First-principles data

With r2SCAN, we obtain for Y₄CuC₂S (P-6m2) an Y 4d PDOS at E_F (states/eV/Y atom) of 0.43, a Cu 3d PDOS at E_F (states/eV/Cu atom) of 0.042, a C 2p PDOS at E_F (states/eV/C atom) of 0.047 and a S 3p PDOS at E_F (states/eV/S atom) of 0.020.
With r2SCAN, we obtain for MgIr₂In₄ (R-3m) an Ir 5d PDOS at E_F (states/eV/Ir atom) of 0.49, an In 5s PDOS at E_F (states/eV/In atom) of 0.063 and an In 5p PDOS at E_F (states/eV/In atom) of 0.37.